Computed values

Crystal & Method & Remark & Result \\
\hline
amorphous silicon aluminum boron oxide (Si$_{0.57}$Al$_{0.38}$B$_{0.05}$O$_{1.785}$) & r²SCAN+rVV10 & a learned potential made the glass; this method failed its lab check; its conductivities tend to be low & Allen–Feldman (AF) thermal conductivity at T = 300 K 0.933 W/m·K; D$_{th}$ at 300 K 0.515 mm²/s \\
amorphous Si64Al27Ca9 oxynitride with 23% N & r²SCAN+rVV10 & a learned potential made the glass & harmonic specific heat at 100 K 0.239 J/(g K); harmonic specific heat at 150 K 0.394 J/(g K); harmonic specific heat at 200 K 0.528 J/(g K); harmonic specific heat at 250 K 0.641 J/(g K); harmonic specific heat at 300 K 0.734 J/(g K); harmonic specific heat at 400 K 0.872 J/(g K) \\
amorphous lutetium zirconium tantalum oxide (Lu$_{0.48}$Zr$_{0.45}$Ta$_{0.07}$O$_{1.795}$) & r²SCAN+rVV10 & a learned potential made the glass & optical relative permittivity ε$_{opt}$ 4.22; static permittivity ε$_{s}$ 19.5 \\
a-Hf$_{23.2}$Si$_{7.4}$Al$_{4.6}$O$_{58.3}$N$_{6.5}$ & r2SCAN meta-GGA & a learned potential made the glass & ε(0) 15.429 \\
amorphous aluminum hafnium silicon oxide (Al$_{0.53}$Hf$_{0.36}$Si$_{0.11}$O$_{1.735}$) & r²SCAN+rVV10 & a learned potential made the glass & optical relative permittivity ε$_{opt}$ 3.33; static permittivity ε$_{s}$ 11.4 \\
amorphous In92Hf8 oxide & r2SCAN meta-GGA & a learned potential made the glass & ε(0) 17.102 \\
a-Si$_{14.8}$Al$_{14.4}$Sc$_{10.8}$O$_{45}$N$_{15}$ & r2SCAN meta-GGA & a learned potential made the glass & calculated electronic gap counting tail states 3.413 eV \\
amorphous silicon scandium aluminum yttrium oxide (Si$_{0.39}$Sc$_{0.29}$Al$_{0.26}$Y$_{0.06}$O$_{1.695}$) & r2SCAN meta-GGA & a learned potential made the glass & calculated electronic gap counting tail states 4.220 eV \\
amorphous Fe40Ni40B20 & r2SCAN meta-GGA & a learned potential made the glass & density d 7.83 g/cm^3 \\
amorphous Al30Mg28Si27Zr15 oxynitride with 50% N & r²SCAN+rVV10 & a learned potential made the glass & average Born effective charge of Al 2.66 e; average Born effective charge of Mg 2.08 e; average Born effective charge of N -2.46 e; average Born effective charge of O -2.10 e; average Born effective charge of Si 3.09 e; average Born effective charge of Zr 4.39 e \\
amorphous indium gallium tin germanium oxide (In$_{0.58}$Ga$_{0.19}$Sn$_{0.16}$Ge$_{0.07}$O$_{1.615}$) & r2SCAN meta-GGA & a learned potential made the glass & ε(0) 14.502 \\
amorphous hafnium lanthanum zirconium oxide (Hf$_{0.46}$La$_{0.39}$Zr$_{0.15}$O$_{1.805}$) & r²SCAN+rVV10 & a learned potential made the glass; this method failed its lab check; its conductivities tend to be low & Allen–Feldman (AF) thermal conductivity at T = 300 K 0.777 W/m·K; D$_{th}$ at 300 K 0.332 mm²/s \\